Computed values

Crystal  Symmetry  Case  Method  Remark  Result
orthorhombic titanium tin oxide TiSn3O8  Immm, No. 71  antimony on the tin site, 2b (0 0.5 0.5), allowed μi giving the lowest defect E_form  r2SCAN with HSE06 band edges  -  formation energy with Fermi level at valence band top (charge 0) 0.24 eV
I-42d ZnSnP2(100)/I-42d MgSiAs2(001) stack, lattice match 3  -  -  r2SCAN+rVV10 with dielectric-dependent hybrid r2SCAN band edges  not checked against measurements  valence offset (film less substrate) 0.20 eV
I-42d CuAlSe2(101) on I-42d ZnGeP2(101), fit 2  -  -  r2SCAN+rVV10 with HSE06 band edges  this method missed its lab check  conduction offset (film less substrate) -0.07 eV
BaSiN2  Cmce  interstitial Si  r2SCAN with HSE06 band edges  further charges may be stable  transition level above valence band (+4/+3) 0.57 eV
monoclinic C5H6BiCl4N  Cc, No. 9  CB electrons  HSE06 + SOC  -  highest power factor over relaxation time (900 K) 9.9 ×10¹⁰ W/(m K² s)
orthorhombic Sc8IrIn2 intermetallic  Immm, No. 71  -  DFT-r2SCAN  -  field gradient Vzz (Ir) -25.0 ×10²¹ V/m²; field gradient's asymmetry (Ir) 0.72; quadrupole coupling size (Ir) 494 MHz; highest NQR line (Ir) 267 MHz
Fm-3m PbS(110) on I4/mmm Th2N2Te(103)  -  -  r2SCAN+rVV10 with HSE06 band edges  this method missed its lab check  valence offset (film less substrate) -0.08 eV; conduction offset (film less substrate) -1.83 eV
FeZn2Al  I-4m2  -  r2SCAN + SOC  -  magnetic anisotropy constant -0.0012 MJ/m³; magnetic anisotropy energy -0.0004 meV per magnetic atom